DFT results

Calculations on C26H36Br2N4O6 (P-1) with r2SCAN+rVV10 yield a VB1–VB2 splitting of 0.00 eV. Calculations on Zr2BaLiF11 (I4/m) with r2SCAN meta-GGA yield a VB1–VB2 splitting of 0.00 eV. Calculations on RbSi2O5H (Pna2_1) with r2SCAN meta-GGA yield a VB1–VB2 splitting of 0.00 eV. Calculations on SnIn2Te4 (P-42m) with r2SCAN+rVV10 yield a VB1–VB2 splitting of 1.40 eV. Calculations on C10H13NOS (P-1) with r2SCAN+rVV10 yield a VB1–VB2 splitting of 0.22 eV. Calculations on Au2CeRb2Se4 (C2/m) with r2SCAN+rVV10 yield a VB1–VB2 splitting of 0.51 eV. With r2SCAN+rVV10, we obtain for C6H8Cl2N2Pd (P2/c) a VB1–VB2 splitting of 0.93 eV. Calculations on Li2TeS3 (P21/c) with r2SCAN meta-GGA yield a VB1–VB2 splitting of 0.24 eV. Calculations on Sn2Cd2SbP3 (C2) with r2SCAN+rVV10 yield a VB1–VB2 splitting of 0.04 eV. With r2SCAN meta-GGA, we obtain for MgGe(BO3)2 (R-3) a VB1–VB2 splitting of 0.00 eV. Calculations on HoPr2Na3Se6 (C2/m) with r2SCAN+rVV10 yield a VB1–VB2 splitting of 0.00 eV. With r2SCAN+rVV10, we obtain for C22H12S2 (P1) a VB1–VB2 splitting of 0.12 eV. With r2SCAN+rVV10, we obtain for C3H10BaNO9P3 (P-1) a VB1–VB2 splitting of 0.00 eV. Calculations on AgSeS5 (P-1) with r2SCAN+rVV10 yield a VB1–VB2 splitting of 0.20 eV. With r2SCAN+rVV10, we obtain for C11H12Cl2 (P-1) a VB1–VB2 splitting of 0.15 eV. Calculations on Ca6N3Br2F (P-3m1) with r2SCAN meta-GGA yield a VB1–VB2 splitting of 0.00 eV.